atomic H on the Mo/Si-terminated tetragonal MoSi2(110) surface, 1.9 H atoms/nm², most stable site by rev-vdW-DF2 (remark: this method missed its lab check on pure metals) -> adsorption energy (H taken from gaseous ½ H2, negative if exothermic) -0.29 eV
surface-bound atomic phosphorus on ruthenium (10-10), 1.4 P/nm², most stable site by RPBE on rescaled rev-vdW-DF2 geometries (remark: the same calculation in rev-vdW-DF2 missed its lab check on pure metals) -> adsorption energy (P taken from gaseous PH3 minus 3/2 H2, negative if exothermic) -2.17 eV
clean GaSb(110), reaction P2(g) → P2* (adsorption of a growth species), 1.58 nm² cell by HSE06-D3(BJ)//r²SCAN+rVV10 (remark: not checked against measurements; includes a rearrangement of the surface) -> adsorption energy (negative if bound) -1.57 eV
surface-bound atomic nitrogen on tungsten (100), 1.2 N/nm², most stable site by r²SCAN+rVV10 on rescaled rev-vdW-DF2 geometries (remark: the same calculation in rev-vdW-DF2 missed its lab check on pure metals) -> adsorption energy (N taken from gaseous NH3 minus 3/2 H2, negative if exothermic) -1.16 eV
one N2 molecule on an unsupported monolayer of h-BN perforated by an N-centred four-atom vacancy cluster with 6 singly H-capped rim atoms by RPBE-D3(0) on r²SCAN+rVV10 geometries (remark: r2SCAN+rVV10 missed its lab check on the few such cases measured) -> adsorption energy (in its physisorption well, negative if bound) -0.158 eV
one H2 molecule on free-standing monolayer 1H-MoS2 with a vacancy of one Mo and three of its S neighbours (cut from the upper face) by rev-vdW-DF2 on r²SCAN+rVV10 geometries (remark: r2SCAN+rVV10 missed its lab check on the few such cases measured; the defect has reconstructed, with an atom moved to another site) -> adsorption energy (in its physisorption well on the upper side, negative if bound) -0.067 eV
atomic S at the stepped Ir(211) surface, 1.4 S/nm², most stable site by RPBE on rescaled rev-vdW-DF2 geometries (remark: the same calculation in rev-vdW-DF2 missed its lab check on pure metals) -> adsorption energy (S taken from gaseous H2S minus H2, negative if exothermic) -2.04 eV
atomic F at the stepped Rh(211) surface, 1.4 F/nm², most stable site by BEEF-vdW on rescaled rev-vdW-DF2 geometries (remark: the same calculation in rev-vdW-DF2 missed its lab check on pure metals) -> adsorption energy (F taken from gaseous HF minus ½ H2, negative if exothermic) -0.46 eV
clean GaAs(110), reaction As4(g) → As4* (adsorption of a growth species), 1.35 nm² cell by r²SCAN+rVV10 (remark: not checked against measurements) -> adsorption energy (negative if bound) -0.72 eV
atomic H on the Si-terminated C49-TiSi2(021) surface, axes a < c < b, 1.2 H atoms/nm², most stable site by BEEF-vdW on rescaled rev-vdW-DF2 geometries (remark: the same calculation in rev-vdW-DF2 missed its lab check on pure metals; the real surface would probably be partly covered by its own adatoms) -> adsorption energy (H taken from gaseous ½ H2, negative if exothermic) -0.26 eV
(111)B-oriented InAs with a clean 2×2 surface, reaction As2(g) → As2* (adsorption of a growth species), 1.92 nm² surface cell by rev-vdW-DF2//r²SCAN+rVV10 (remark: not checked against measurements; a bond of the slab itself opens) -> adsorption energy (negative if bound) -0.73 eV
atomic Si on the Pt(111) surface, 2.1 Si atoms/nm², most stable site by r²SCAN+rVV10 on rescaled rev-vdW-DF2 geometries (remark: the same calculation in rev-vdW-DF2 missed its lab check on pure metals) -> adsorption energy (Si taken from solid Si, negative if exothermic) -1.72 eV
InSb(110) surface without adsorbates, reaction GaCl(g) → GaCl* (adsorption of a growth species), 1.80 nm² surface cell by ωB97M-V//r²SCAN+rVV10 (remark: not checked against measurements) -> adsorption energy (negative if bound) -1.01 eV
adsorbed S on the (111) surface of ferromagnetic Ni, 2.1 S/nm², most stable site by BEEF-vdW on rescaled rev-vdW-DF2 geometries (remark: the same calculation in rev-vdW-DF2 missed its lab check on pure metals) -> adsorption energy (S taken from gaseous H2S minus H2, negative if exothermic) -1.85 eV
H-covered AlN(0001), reaction GaH(g) → GaH* (adsorption of a growth species), H on three top atoms in four, 1.00 nm² cell by rev-vdW-DF2//r²SCAN+rVV10 (remark: not checked against measurements) -> adsorption energy (negative if bound) -2.52 eV
clean InP(001)-2×4 mixed-dimer model, reaction InCl(g) → InCl* (adsorption of a growth species), 2.77 nm² supercell by r²SCAN+rVV10 (remark: not checked against measurements) -> adsorption energy (negative if bound) -1.47 eV